Computed values

r2SCAN shifted to the HSE06 gap predicts that Sr3TiNb4O15 [No. 7] has an energy at which direct absorption first reaches 1 per micrometre of 4.37 eV, a computed offset of the absorption onset above the band gap of 0.71 eV, an energy at which direct absorption first reaches 10 per micrometre of 4.72 eV, a coefficient of direct absorption for 589 nm light of 0.00 per μm and a theoretical maximum power conversion efficiency of a 0.5 μm thick solar cell from direct absorption of 0.0 %.
r2SCAN+rVV10 shifted to the HSE06 gap predicts that C10H8Br2N2Zn [No. 15] has an energy at which direct absorption first reaches 1 per micrometre of 3.91 eV, a computed offset of the absorption onset above the band gap of 0.33 eV, an energy at which direct absorption first reaches 10 per micrometre of 4.00 eV, a coefficient of direct absorption for 589 nm light of 0.00 per μm and a theoretical maximum power conversion efficiency of a 0.5 μm thick solar cell from direct absorption of 0.4 %.
r2SCAN shifted to the HSE06 gap gives RhP3O9 [No. 2] an energy at which direct absorption first reaches 1 per micrometre of 4.18 eV, a computed offset of the absorption onset above the band gap of 0.07 eV, an energy at which direct absorption first reaches 10 per micrometre of 4.56 eV, a coefficient of direct absorption for 589 nm light of 0.00 per μm and a theoretical maximum power conversion efficiency of a 0.5 μm thick solar cell from direct absorption of 0.0 %.
r2SCAN shifted to the HSE06 gap predicts that Ac2O2(SO4) [No. 15] has an energy at which direct absorption first reaches 1 per micrometre of 6.59 eV, a computed offset of the absorption onset above the band gap of 0.33 eV, an energy at which direct absorption first reaches 10 per micrometre of 7.50 eV, a coefficient of direct absorption for 589 nm light of 0.00 per μm and a theoretical maximum power conversion efficiency of a 0.5 μm thick solar cell from direct absorption of 0.0 %.
r2SCAN+U shifted to the HSE06 gap predicts that wolframite NiWO4 has an energy at which direct absorption first reaches 1 per micrometre of 4.16 eV, a computed offset of the absorption onset above the band gap of 0.18 eV, an energy at which direct absorption first reaches 10 per micrometre of 4.27 eV, a coefficient of direct absorption for 589 nm light of 0.00 per μm and a theoretical maximum power conversion efficiency of a 0.5 μm thick solar cell from direct absorption of 0.0 %.
r2SCAN+rVV10 shifted to the HSE06 gap predicts that RbK2Tl3Cl6 [C2/m] has an energy at which direct absorption first reaches 1 per micrometre of 4.76 eV, a computed offset of the absorption onset above the band gap of 0.16 eV, an energy at which direct absorption first reaches 10 per micrometre of 5.26 eV, a coefficient of direct absorption for 589 nm light of 0.00 per μm and a theoretical maximum power conversion efficiency of a 0.5 μm thick solar cell from direct absorption of 0.0 %.
r2SCAN shifted to the HSE06 gap gives LiCuThS3 [Cmcm] an energy at which direct absorption first reaches 1 per micrometre of 2.99 eV, a computed offset of the absorption onset above the band gap of 0.39 eV, an energy at which direct absorption first reaches 10 per micrometre of 3.58 eV, a coefficient of direct absorption for 589 nm light of 0.00 per μm and a theoretical maximum power conversion efficiency of a 0.5 μm thick solar cell from direct absorption of 4.1 %.
r2SCAN+U+rVV10 shifted to the HSE06 gap gives C3H7MnNO7 [No. 19] an energy at which direct absorption first reaches 1 per micrometre of 4.99 eV, a computed offset of the absorption onset above the band gap of 0.06 eV, an energy at which direct absorption first reaches 10 per micrometre of 6.62 eV, a coefficient of direct absorption for 589 nm light of 0.00 per μm and a theoretical maximum power conversion efficiency of a 0.5 μm thick solar cell from direct absorption of 0.0 %.
r2SCAN shifted to the HSE06 gap + SOC gives TlBH4 [No. 44] an energy at which direct absorption first reaches 1 per micrometre of 4.37 eV, a computed offset of the absorption onset above the band gap of 0.44 eV, an energy at which direct absorption first reaches 10 per micrometre of 4.75 eV, a coefficient of direct absorption for 589 nm light of 0.00 per μm and a theoretical maximum power conversion efficiency of a 0.5 μm thick solar cell from direct absorption of 0.0 %.
r2SCAN+U shifted to the HSE06 gap gives Li3MnV(PO4)2F2 [P-1] an energy at which direct absorption first reaches 1 per micrometre of 2.75 eV, a computed offset of the absorption onset above the band gap of 0.00 eV, an energy at which direct absorption first reaches 10 per micrometre of 3.02 eV, a coefficient of direct absorption for 589 nm light of 0.00 per μm and a theoretical maximum power conversion efficiency of a 0.5 μm thick solar cell from direct absorption of 6.4 %.
r2SCAN shifted to the HSE06 gap + SOC predicts that BiBeF5 [No. 15] has an energy at which direct absorption first reaches 1 per micrometre of 4.75 eV, a computed offset of the absorption onset above the band gap of 0.00 eV, an energy at which direct absorption first reaches 10 per micrometre of 4.79 eV, a coefficient of direct absorption for 589 nm light of 0.00 per μm and a theoretical maximum power conversion efficiency of a 0.5 μm thick solar cell from direct absorption of 0.0 %.
r2SCAN shifted to the HSE06 gap predicts that Na2Pt(SeO3)2 [No. 12] has an energy at which direct absorption first reaches 1 per micrometre of 3.85 eV, a computed offset of the absorption onset above the band gap of 0.38 eV, an energy at which direct absorption first reaches 10 per micrometre of 5.03 eV, a coefficient of direct absorption for 589 nm light of 0.00 per μm and a theoretical maximum power conversion efficiency of a 0.5 μm thick solar cell from direct absorption of 0.5 %.
r2SCAN shifted to the HSE06 gap predicts that YInTeO6 [P312] has an energy at which direct absorption first reaches 1 per micrometre of 4.91 eV, a computed offset of the absorption onset above the band gap of 0.28 eV, an energy at which direct absorption first reaches 10 per micrometre of 5.71 eV, a coefficient of direct absorption for 589 nm light of 0.00 per μm and a theoretical maximum power conversion efficiency of a 0.5 μm thick solar cell from direct absorption of 0.0 %.
r2SCAN+U shifted to the HSE06 gap predicts that orthorhombic VPO4 [No. 63] has an energy at which direct absorption first reaches 1 per micrometre of 3.38 eV, a computed offset of the absorption onset above the band gap of 0.20 eV, an energy at which direct absorption first reaches 10 per micrometre of 3.44 eV, a coefficient of direct absorption for 589 nm light of 0.00 per μm and a theoretical maximum power conversion efficiency of a 0.5 μm thick solar cell from direct absorption of 1.5 %.
r2SCAN shifted to the HSE06 gap predicts that NASICON-type PbTi4(PO4)6 has an energy at which direct absorption first reaches 1 per micrometre of 4.56 eV, a computed offset of the absorption onset above the band gap of 0.01 eV, an energy at which direct absorption first reaches 10 per micrometre of 4.61 eV, a coefficient of direct absorption for 589 nm light of 0.00 per μm and a theoretical maximum power conversion efficiency of a 0.5 μm thick solar cell from direct absorption of 0.0 %.
r2SCAN+rVV10 shifted to the HSE06 gap gives Na5CaBr7 [No. 63] an energy at which direct absorption first reaches 1 per micrometre of 5.42 eV, a computed offset of the absorption onset above the band gap of 0.09 eV, an energy at which direct absorption first reaches 10 per micrometre of 6.21 eV, a coefficient of direct absorption for 589 nm light of 0.00 per μm and a theoretical maximum power conversion efficiency of a 0.5 μm thick solar cell from direct absorption of 0.0 %.